Q: What does LAK on r2SCAN geometries give for an In atom (bonded to 6 O at 2.10 to 2.27 Å) in amorphous indium gallium oxide with an atomic In:Ga ratio of 3:1 (pristine, quenched model 6) (remark: such values missed their lab check, which had only other elements; a learned potential made the glass)?
A: The quadrupole coupling C_Q of ¹¹⁵In is 186 MHz.

Task: estimate the r2SCAN result for an In atom (bonded to 6 O; 2.82 Å from the defect) at interstitial H (charge -1; as a hydroxyl; nearest metals Ga at 2.6 Å, In at 2.7 Å, In at 2.7 Å, In at 2.8 Å and Ga at 3.0 Å) in amorphous In-Ga oxide (In:Ga = 2:1) (remark: such values missed their lab check, which had only other elements; a learned potential made the glass; it may ionize in a larger cell; metals trap two of the electrons, and in HSE06 such forms are almost never as stable as charge +1).
Answer: quadrupole coupling C_Q of ¹¹⁵In 140 MHz and field-gradient asymmetry η 0.27

Task: estimate the r2SCAN with semicore states result for an In atom (bonded to 6 O at 2.09 to 2.40 Å) in amorphous In-Ga-Zn oxide (In:Ga:Zn = 3:1:1) (defect-free, quenched sample 6) (remark: such values missed their lab check, which had only other elements; a learned potential made the glass).
Answer: quadrupole coupling C_Q of ¹¹⁵In -182 MHz

Q: What does r2SCAN with semicore states give for an In atom (bonded to 5 O at 2.07 to 2.28 Å) (the higher in coupling of 2 such) in amorphous indium zinc oxide with an atomic In:Zn ratio of 5:1 (pristine, quenched model 6) (remark: such values missed their lab check, which had only other elements; a learned potential made the glass)?
A: The quadrupole coupling C_Q of ¹¹⁵In is -135 MHz.

Q: What does r2SCAN give for an In atom (bonded to 6 O; 3.31 Å from the defect) at interstitial H (charge +1; as a hydroxyl; nearest metals Zn at 2.3 Å, Ga at 2.4 Å, In at 2.6 Å, Ga at 3.0 Å and In at 3.0 Å) in amorphous In-Ga-Zn-O (In:Ga:Zn = 3:2:1) (remark: such values missed their lab check, which had only other elements; a learned potential made the glass)?
A: The quadrupole coupling C_Q of ¹¹⁵In is 224 MHz and the field-gradient asymmetry η is 0.68.

Q: What does LAK on r2SCAN geometries give for an In atom (bonded to 5 O at 2.05 to 2.38 Å) in amorphous In-Ga-Zn-O (In:Ga:Zn = 5:1:3) (pristine, quenched model 5) (remark: such values missed their lab check, which had only other elements; a learned potential made the glass; the sign means little, as η is near 1)?
A: The quadrupole coupling C_Q of ¹¹⁵In is -247 MHz.

Q: What does LAK on r2SCAN geometries give for an In atom (bonded to 5 O; to 6 O without the defect; 3.93 Å from the defect) at an O vacancy (charge +2; the missing O was bonded to 4 In and 1 Zn; nearest metals In at 2.3 Å, In at 2.3 Å, Zn at 2.4 Å, In at 2.4 Å and In at 2.5 Å) in amorphous indium zinc oxide with an atomic In:Zn ratio of 2:1 (remark: such values missed their lab check, which had only other elements; a learned potential made the glass)?
A: The quadrupole coupling C_Q of ¹¹⁵In is -152 MHz.

Task: estimate the LAK on r2SCAN geometries result for an In atom (bonded to 4 O; to 5 O without the defect; 2.19 Å from the defect) at an O vacancy with one H 3.8 Å away (charge -1; as H on metal; the missing O was bonded to 3 In; the metals nearest to the vacant site are In at 1.8 Å, In at 1.9 Å, In at 2.2 Å, In at 3.5 Å and In at 3.5 Å) in amorphous In$_{2}$O$_{3}$ (remark: such values missed their lab check, which had only other elements; a learned potential made the glass; it may ionize in a larger cell; metals trap two of the electrons, and in HSE06 such forms are almost never as stable as charge +1).
Answer: quadrupole coupling C_Q of ¹¹⁵In -365 MHz